Relaxed structures from a DFT study of the aqueous cleavage of the Hf-O bond of HfF3-OSi(OH)3 (a cluster model of a silicate of Hf) by H3PO4; 3 further explicit waters

They can include metastable forms and fragments. Learned potentials proposed many of the starting structures.

An intermediate (3 F, 12 H, 1 Hf, 11 O, 1 P and 1 Si atoms, singlet), relaxed in B3LYP-D4 in a continuum of water:
29
pbc="F F F"
O 3.388 2.261 0.853
Si 2.02 1.683 0.171
O 2.441 1.239 -1.357
O 0.839 2.845 0.162
O 1.351 0.425 0.885
Hf 0.334 -1.095 1.743
F -0.493 -0.057 3.204
F 1.846 -1.825 2.762
F -0.815 -2.725 2.063
O -1.525 0.911 -1.656
P -2.165 0.85 -0.229
O -1.561 -0.462 0.468
O -1.609 2.047 0.61
O -3.639 0.834 -0.253
O 0.787 -2.183 -0.167
O 0.577 -0.513 -2.224
O -2.692 -2.668 0.084
H 3.343 2.688 1.722
H 2.937 1.846 -1.928
H 0.981 3.705 -0.263
H 1.343 0.102 -2.106
H -2.105 -1.337 0.253
H -0.675 2.371 0.418
H 0.725 -1.635 -1.002
H 0.352 -3.031 -0.348
H 0.607 -0.832 -3.14
H -0.71 0.341 -1.861
H -2.244 -3.103 0.837
H -3.639 -2.68 0.3
